With r2SCAN, we obtain for a neutral missing oxygen atom (VO) in K₃CoN₆O₁₂ [Fm-3, No. 202] (simulation box of 44 atoms) an average outward displacement of the defect's nearest neighbors of -0.031 Å and a maximum host-atom displacement Δr_max of 0.113 Å.
With r2SCAN, we obtain for the RbCl₂F (1 1 0) surface [P4/mmm, No. 123] (slab thickness = 16.8 Å) a calculated direct gap Eg,dir of 2.785 eV.
With r2SCAN, we obtain for tantalum replacing tungsten (TaW) in Al₂WO₆ (aluminum tungsten oxide) [P4₂/mnm, No. 136] (site fraction 1/4) an a-axis lattice constant of 4.493 Å, a lattice constant c of 8.641 Å, an average of the 6 shortest interatomic distances from the doping site of 1.974 Å and a relative change in volume per atom of 0.755 %.
Calculations on CuIn₅S₄Se₄ [P-42m, No. 111] with r2SCAN yield an a-axis lattice constant of 5.713 Å and a lattice constant c of 11.34 Å.
With HSE06, we obtain for Li₂MgZnN₂ (lithium magnesium zinc nitride) [R3m, No. 160] an a-axis lattice constant of 3.473 Å, a lattice constant c of 16.98 Å, a volumetric mass density of 3.695 g/cm³, an avg. NN distance rNN of 2.093 Å and a shortest interatomic distance of 2.067 Å.
Calculations on the Sc-Cu-Ag-Al compound Sc₂Cu₃AgAl₆ [P-6m2, No. 187] with PET-OMAD-S (machine-learned potential) yield a polycrystalline transverse sound velocity of 3.645 km s⁻¹ and a Debye temperature derived from elastic moduli of 477.5 K.
Calculations on BaTa₂Se₃S₃ [Cm, No. 8] with PBEsol yield a volume of 27.3 Å3/atom.
Calculations on the (100) surface of NaMg2AlSe4 [I-42m] (6.3 Å film) with r2SCAN yield a calculated direct gap Eg,dir of 2.120 eV.
Calculations on Ba2Sr3Nb4O15 [P3m1] with PBEsol yield a CBM effective mass of 0.80 m_e.
Calculations on lead replacing niobium (PbNb) (next to 3 C and 3 N) in Nb₂MoCN₂ [P3m1, No. 156] (site fraction 1/8) with PBEsol yield a substitution energy E_sub of 6.51 eV.
Calculations on yttrium replacing indium (YIn) in D019 Ni₃In (site fraction 1/6) with PBEsol yield an a-axis lattice constant of 5.313 Å, a lattice constant c of 4.168 Å, an average of the 12 shortest interatomic distances from the doping site of 2.713 Å and a relative change in volume per atom of 1.896 %.
With LDA, we obtain for a neutral Si-on-Ge antisite (site 8 of 9) in Ge9Si5 [Cm] (42-atom cell) a calculated width of the largest electronic gap close to EF of 0.423 eV and a calculated energy gap between occupied and unoccupied states of 0.423 eV.